Computed values

Calculations on substitutional Au on the Ga site in β-Ga$_{2}$O$_{3}$ (C2/m) (octahedral Ga site, charge +2, no free-carrier scattering, 1e20 defects/cm³) with r2SCAN + T-matrix and Boltzmann transport (remark: this method missed its lab check on dopants that give free carriers; the defect's scattering is probably a little low; the longest shear waves are probably too slow) yield a mean phonon relaxation rate due to defect scattering at 1 THz of 0.57 ns⁻¹.
Calculations on Zn on C's site in 4H-SiC (P63mc) (4H polytype, hexagonal (h) C site, charge +1, 3 unpaired electrons, no free-carrier scattering, 1e20 defects/cm³) with HSE06 (partly with r2SCAN force constants) + T-matrix and Boltzmann transport (remark: the same calculation in r2SCAN missed its lab check on dopants that give free carriers; the defect's scattering is probably a little low; leaves out scattering by the defect's spin or reorientation; from a small supercell, whose images affect the defect strongly) yield a mean phonon relaxation rate due to defect scattering at 2 THz of 0.86 ns⁻¹, a mean phonon relaxation rate due to defect scattering at 3 THz of 13 ns⁻¹, a mean phonon relaxation rate due to defect scattering at 4 THz of 630 ns⁻¹, a mean phonon relaxation rate due to defect scattering at 6 THz of 54 ns⁻¹, a mean phonon relaxation rate due to defect scattering at 8 THz of 110 ns⁻¹ and a mean phonon relaxation rate due to defect scattering at 12 THz of 120 ns⁻¹.
Calculations on substitutional Ta on the Al site in wurtzite AlN (P6$_{3}$mc) (neutral, 2 unpaired electrons, 1e20 defects/cm³) with r2SCAN + T-matrix and Boltzmann transport (remark: this method missed its lab check; leaves out scattering by the defect's spin or reorientation) yield a mean phonon relaxation rate due to defect scattering at 2 THz of 14 ns⁻¹, a mean phonon relaxation rate due to defect scattering at 3 THz of 370 ns⁻¹, a mean phonon relaxation rate due to defect scattering at 4 THz of 290 ns⁻¹, a mean phonon relaxation rate due to defect scattering at 6 THz of 120 ns⁻¹, a mean phonon relaxation rate due to defect scattering at 8 THz of 110 ns⁻¹ and a mean phonon relaxation rate due to defect scattering at 12 THz of 100 ns⁻¹.
With PBEsol (partly with r2SCAN force constants) + T-matrix and Boltzmann transport, we obtain for interstitial Ni in diamond-cubic Ge (Fd-3m) (neutral, 1e20 defects/cm³) (remark: the same calculation in r2SCAN missed its lab check; the host's gap nearly or wholly closes in this functional; rough, as an atom is too loosely held to be harmonic; sensitive to a small gap between the defect's levels) a mean phonon relaxation rate due to defect scattering at 0.5 THz of 0.021 ns⁻¹, a mean phonon relaxation rate due to defect scattering at 1 THz of 3.9 ns⁻¹, a mean phonon relaxation rate due to defect scattering at 1.5 THz of 22 ns⁻¹, a mean phonon relaxation rate due to defect scattering at 2 THz of 56 ns⁻¹, a mean phonon relaxation rate due to defect scattering at 3 THz of 74 ns⁻¹ and a mean phonon relaxation rate due to defect scattering at 4 THz of 7.5 ns⁻¹.
Calculations on substitutional Co on the B site in cubic BAs (F$\bar{4}$3m) (charge -1, 3 unpaired electrons, no free-carrier scattering, 1e20 defects/cm³) with HSE06 (partly with r2SCAN force constants) + T-matrix and Boltzmann transport (remark: the same calculation in r2SCAN missed its lab check on dopants that give free carriers; leaves out scattering by the defect's spin or reorientation; from a small supercell, whose images affect the defect strongly) yield a mean phonon relaxation rate due to defect scattering at 1.5 THz of 0.38 ns⁻¹, a mean phonon relaxation rate due to defect scattering at 2 THz of 1.4 ns⁻¹, a mean phonon relaxation rate due to defect scattering at 3 THz of 18 ns⁻¹, a mean phonon relaxation rate due to defect scattering at 4 THz of 160 ns⁻¹, a mean phonon relaxation rate due to defect scattering at 6 THz of 71 ns⁻¹ and a mean phonon relaxation rate due to defect scattering at 8 THz of 43 ns⁻¹.
With HSE06 (partly with r2SCAN force constants) + T-matrix and Boltzmann transport, we obtain for Co on Al's site in α-Al2O3 (R-3c) (neutral, 1e20 defects/cm³) (remark: the same calculation in r2SCAN missed its lab check) a mean phonon relaxation rate due to defect scattering at 2 THz of 0.16 ns⁻¹, a mean phonon relaxation rate due to defect scattering at 3 THz of 0.89 ns⁻¹, a mean phonon relaxation rate due to defect scattering at 4 THz of 3.1 ns⁻¹, a mean phonon relaxation rate due to defect scattering at 6 THz of 19 ns⁻¹, a mean phonon relaxation rate due to defect scattering at 8 THz of 31 ns⁻¹ and a mean phonon relaxation rate due to defect scattering at 12 THz of 47 ns⁻¹.
Calculations on substitutional In on the Ga site in wurtzite GaN (neutral, 1e20 defects/cm³) with r2SCAN + T-matrix and Boltzmann transport (remark: this method missed its lab check) yield a mean phonon relaxation rate due to defect scattering at 1 THz of 0.038 ns⁻¹, a mean phonon relaxation rate due to defect scattering at 1.5 THz of 0.25 ns⁻¹, a mean phonon relaxation rate due to defect scattering at 2 THz of 1.1 ns⁻¹, a mean phonon relaxation rate due to defect scattering at 3 THz of 22 ns⁻¹, a mean phonon relaxation rate due to defect scattering at 4 THz of 87 ns⁻¹ and a mean phonon relaxation rate due to defect scattering at 6 THz of 27 ns⁻¹.
Calculations on substitutional Be on the Ga site in ZB GaAs (charge -1, no free-carrier scattering, 1e20 defects/cm³) with r2SCAN + T-matrix and Boltzmann transport (remark: this method missed its lab check on dopants that give free carriers; the defect's scattering is probably a little low) yield a mean phonon relaxation rate due to defect scattering at 0.5 THz of 0.0097 ns⁻¹, a mean phonon relaxation rate due to defect scattering at 1 THz of 0.18 ns⁻¹, a mean phonon relaxation rate due to defect scattering at 1.5 THz of 1.2 ns⁻¹, a mean phonon relaxation rate due to defect scattering at 2 THz of 7.7 ns⁻¹, a mean phonon relaxation rate due to defect scattering at 3 THz of 57 ns⁻¹ and a mean phonon relaxation rate due to defect scattering at 4 THz of 35 ns⁻¹.
Calculations on a substitutional Mg dopant in C (Fd$\bar{3}$m) (charge +1, 3 unpaired electrons, no free-carrier scattering, 1e20 defects/cm³) with PBEsol (partly with r2SCAN force constants) + T-matrix and Boltzmann transport (remark: the same calculation in r2SCAN missed its lab check on dopants that give free carriers; leaves out scattering by the defect's spin or reorientation; from a small supercell, whose images affect the defect strongly) yield a mean phonon relaxation rate due to defect scattering at 4 THz of 1.8 ns⁻¹, a mean phonon relaxation rate due to defect scattering at 6 THz of 260 ns⁻¹, a mean phonon relaxation rate due to defect scattering at 8 THz of 110 ns⁻¹, a mean phonon relaxation rate due to defect scattering at 12 THz of 59 ns⁻¹, a mean phonon relaxation rate due to defect scattering at 16 THz of 130 ns⁻¹ and a mean phonon relaxation rate due to defect scattering at 24 THz of 110 ns⁻¹.
With r2SCAN + T-matrix and Boltzmann transport, we obtain for substitutional Na on the B site in c-BN (charge -2, no free-carrier scattering, 1e20 defects/cm³) (remark: this method missed its lab check on dopants that give free carriers; the defect's scattering is probably a little low) a mean phonon relaxation rate due to defect scattering at 3 THz of 0.52 ns⁻¹, a mean phonon relaxation rate due to defect scattering at 4 THz of 2.1 ns⁻¹, a mean phonon relaxation rate due to defect scattering at 6 THz of 36 ns⁻¹, a mean phonon relaxation rate due to defect scattering at 8 THz of 560 ns⁻¹, a mean phonon relaxation rate due to defect scattering at 12 THz of 110 ns⁻¹ and a mean phonon relaxation rate due to defect scattering at 16 THz of 130 ns⁻¹.
With r2SCAN + T-matrix and Boltzmann transport, we obtain for H in an interstitial position in ZnInGaO$_{4}$ (R3m) (ordered model, charge +1, no free-carrier scattering, 1e20 defects/cm³) (remark: this method missed its lab check on dopants that give free carriers; the defect's scattering is probably a little low; the real, disordered material conducts heat much less well; rough, as an atom is too loosely held to be harmonic) a mean phonon relaxation rate due to defect scattering at 0.5 THz of 0.078 ns⁻¹, a mean phonon relaxation rate due to defect scattering at 1 THz of 1.2 ns⁻¹, a mean phonon relaxation rate due to defect scattering at 1.5 THz of 10 ns⁻¹, a mean phonon relaxation rate due to defect scattering at 2 THz of 62 ns⁻¹, a mean phonon relaxation rate due to defect scattering at 3 THz of 72 ns⁻¹ and a mean phonon relaxation rate due to defect scattering at 4 THz of 62 ns⁻¹.
With r2SCAN + T-matrix and Boltzmann transport, we obtain for substitutional Fe on the Si site in beta-Si$_{3}$N$_{4}$ (charge -2, 4 unpaired electrons, no free-carrier scattering, 1e20 defects/cm³) (remark: this method missed its lab check on dopants that give free carriers; the defect's scattering is probably a little low; leaves out scattering by the defect's spin or reorientation; this method makes the pure crystal's conductivity far too high) a mean phonon relaxation rate due to defect scattering at 2 THz of 2.7 ns⁻¹, a mean phonon relaxation rate due to defect scattering at 3 THz of 170 ns⁻¹, a mean phonon relaxation rate due to defect scattering at 4 THz of 130 ns⁻¹, a mean phonon relaxation rate due to defect scattering at 6 THz of 210 ns⁻¹, a mean phonon relaxation rate due to defect scattering at 8 THz of 180 ns⁻¹ and a mean phonon relaxation rate due to defect scattering at 12 THz of 150 ns⁻¹.